At the HSE06 level, the (110) facet of V3C in Cmcm, No. 63 (8.4 Å thick film) shows an electronic density of states near the Fermi level (within about 0.2 eV) of 0.362 states/eV per atom.
According to LDA, the (010) facet of NiIrCr in P2_1/m, No. 11 (10.4 Å thick film) has an electronic density of states near the Fermi level (within about 0.2 eV) of 1.005 states/eV per atom.
According to optB88-vdW, a (110) surface slab of Al5RhRu4 (thickness ≈ 9 Å, indexed as {310} in the underlying cubic cell) has an electronic density of states near the Fermi level (within about 0.2 eV) of 0.843 states/eV per atom.
According to v2-sregTM, the (001) facet of Al5Pd6 in Immm, No. 71 (12.9 Å thick film) has an electronic density of states near the Fermi level (within about 0.2 eV) of 0.390 states/eV per atom.
According to HSE06, the (101) facet of GaPtZr4 in P4/mcc, No. 124 (8.4 Å thick film) has an electronic density of states near the Fermi level (within about 0.2 eV) of 0.653 states/eV per atom.
According to r²SCAN, a (100) surface slab of Sn4Au3 (~8 Å thick, indexed on the ordered crystal's axes) has an electronic density of states near the Fermi level (within about 0.2 eV) of 0.483 states/eV per atom.
According to PBEsol, the (10-10) facet of Sc3As2S in P-3m1, No. 164 (6.5 Å thick film) has an electronic density of states near the Fermi level (within about 0.2 eV) of 0.957 states/eV per atom.
At the PBEsol level, the (10-10) facet of WV2B6 in P6/mmm, No. 191 (18.1 Å thick film) shows an electronic density of states near the Fermi level (within about 0.2 eV) of 0.452 states/eV per atom.
At the PBEsol level, a (001) film of LaAlGe2 (about 7 Å thick (on the ordered crystal's own axes), with Cu for the outermost Al) shows an electronic density of states near the Fermi level (within about 0.2 eV) of 0.463 states/eV per atom.
At the HSE06 level, a (001) surface slab of MoTaB (ca. 8 Å thick, in the ordered crystal's own setting, outermost Mo sites occupied by Ni) shows an electronic density of states near the Fermi level (within about 0.2 eV) of 0.560 states/eV per atom.
According to HSE12s, the (110) facet of B2 TcV (8.5 Å thick film) has an electronic density of states near the Fermi level (within about 0.2 eV) of 0.535 states/eV per atom.
At the PBEsol level, AlGa2La4 in R-3m, No. 166 shows an electronic density of states near the Fermi level (within about 0.2 eV) of 1.001 states/eV per atom, an elastic tensor component C11 of 63.67 GPa, an elastic tensor component C12 of 50.33 GPa, an elastic tensor component C13 of 23.67 GPa, an elastic tensor component C33 of 85.92 GPa and an elastic tensor component C44 of 9.20 GPa.
According to optB88-vdW, the (010) facet of Ni2Pt in Cmcm, No. 63 (11.0 Å thick film) has an electronic density of states near the Fermi level (within about 0.2 eV) of 1.509 states/eV per atom and a maximum atom-resolved spin moment of 0.758 μ_B.
At the PBEsol+SOC level, the (100) facet of UPS in P4/nmm, No. 129 (9.3 Å thick film) (remark: doubtful) shows an electronic density of states near the Fermi level (within about 0.2 eV) of 1.626 states/eV per atom, a maximum atom-resolved spin moment of 1.771 μ_B and a magnitude of the largest atomic orbital magnetic moment of 1.950 μ_B.
According to BEEF-vdW, Pt2LaSrAs2 in P-3m1, No. 164 has an electronic density of states near the Fermi level (within about 0.2 eV) of 0.263 states/eV per atom.
At the HSE06 level, the (101) surface of BaFe2Si2 in I4/mmm (3.8 Å film) shows an electronic density of states near the Fermi level (within about 0.2 eV) of 0.339 states/eV per atom and a maximum atom-resolved spin moment of 2.708 μ_B.